Mo1 Te6 W2 in P3m1, #156 by r²SCAN+rVV10 (remark: has imaginary modes) => phonon ω_min (imaginary modes negative) -8 cm-1, phonon cutoff frequency 293 cm-1